First-principles data

Q: What does PBE+D3(BJ) give for Sb substituting for Sn in ZrSnSe4 (space group P2/m) (under -3% of biaxial strain in the (100) plane ({0001} on the underlying hexagonal axes), 1 in 4)?
A: The energy of substitution is 0.39 eV.

Q: What does rev-vdW-DF2 give for Lu_Zr in Hf1 Se6 Ti1 Zr1 (space group P3m1) (1 in 4)?
A: The average DOS within approximately ±0.4 eV of the Fermi level is 0.232 states/eV per atom.

Q: What does PBE+D3(BJ) give for a two-dimensional (2D) nanosheet of As2 Br2 Sc1 V1 (space group Pm) (2 layers) (remark: doubtful)?
A: The valence band maximum below the vacuum level is 4.96 eV.

Task: estimate the DFT (PBEsol) result for the (010) facet of tantala (Ta2O5) (space group Pmmn) (13.0 Å film).
Answer: surface energy 0.75 J m-2

Task: estimate the DFT (PBEsol) result for a Co1 Pd1(110) slab (space group Pmmm) (6.4 Å film).
Answer: average DOS within approximately ±0.2 eV of the Fermi level 1.133 states/eV per atom, spin polarization ratio near the Fermi energy -63.89 % and maximum spin magnetic moment on a single atom 1.949 Bohr magnetons

Q: What does PBE+D3 give for an Al3 As2 P1(100) slab (space group I-4m2) (4.0 Å film)?
A: The valence band maximum below the vacuum level is 5.67 eV.

Q: What does DFT (r2SCAN) give for O_N (site 1 of 6) in Ga5 In1 N6 (space group P3m1) (1 in 18)?
A: The energy of substitution is -0.91 eV.

Task: estimate the DFT (PBE) result for the (110) facet of hawleyite (cadmium sulphide) (10.3 Å film) (remark: doubtful: it includes the strain energy of another functional's geometry).
Answer: surface energy 0.36 J m-2